DFT results

calcium magnesium silicide (CaMgSi) (P2_1/m) by r²SCAN -> average Bader volume per Ca atom 14.9 Å^3, average Bader volume per Mg atom 7.7 Å^3, average Bader volume per Si atom 45.7 Å^3
Sc3Ir3Ge2Si (P-62m) by r²SCAN -> dip position in the reflection spectrum 500 nm, R_min at the reflectivity dip 39 %
SrBiS2F (P4/nmm) by r2SCAN+rVV10 -> fluorine 2p occupation number per atom 5.8, VBM-referenced center of mass of the occupied F 2p partial DOS -4.23 eV
chromium rhenium oxide (CrReO4) (C2/m) by r2SCAN+U -> shear modulus μ 120 GPa, Young's modulus 309 GPa, Poisson ratio (ν) 0.29, crystallographic density D_x 8.13 g/cm3, hydrostatic bulk modulus 244 GPa, universal anisotropy factor A_U 2.0
La4CoSnBi (Cmcm) by r²SCAN -> average QTAIM charge of La 1.25 e, average QTAIM charge of Co -1.35 e, average QTAIM charge of Sn -1.95 e, average QTAIM charge of Bi -1.72 e
YSc2Zn2 intermetallic (P4/mbm) by r²SCAN -> average QTAIM charge of Y 1.01 e, average QTAIM charge of Sc 1.32 e, average QTAIM charge of Zn -1.83 e
SnGe7 (P-43m) by r²SCAN -> density of states at the Fermi energy 0.006 per eV per atom
C14H14N8NiO2 (P2_1/c) by r2SCAN+rVV10 -> average Bader volume per Ni atom 8.9 Å^3, average Bader volume per C atom 9.7 Å^3, average Bader volume per O atom 18.3 Å^3, average Bader volume per N atom 12.6 Å^3, average Bader volume per H atom 5.9 Å^3
yttrium palladium platinum silicide (Y2PdPt4Si3) (P-4m2) by r²SCAN -> Y 4d projected DOS at the Fermi level (states/eV per Y atom) 0.56, Pd 4d projected DOS at the Fermi level (states/eV per Pd atom) 0.33, Pt 5d projected DOS at the Fermi level (states/eV per Pt atom) 0.40, Si 3p projected DOS at the Fermi level (states/eV per Si atom) 0.43
Mg2Ir2Al (Immm) by r²SCAN -> iridium 5d occupation number per atom 8.5, occupied Ir 5d band center relative to the Fermi level -2.52 eV, aluminum 3p occupation number per atom 2.4, occupied Al 3p band center relative to the Fermi level -3.71 eV
V6Mo5Ir intermetallic (Immm) by r²SCAN -> formation energy per atom -0.27 eV atom⁻¹
Ca3LaRhO6 (R-3c) by r²SCAN -> density-of-states mass of conduction electrons 14 mₑ, conduction band effective density of states N_c at room temperature 1.3e+21 per cm³, CB1–CB2 separation 0.00 eV, effective mass of holes 3.3 mₑ, valence-band density-of-states effective mass 6.8 mₑ, 300 K effective density of valence-band states N_V 4.4e+20 per cm³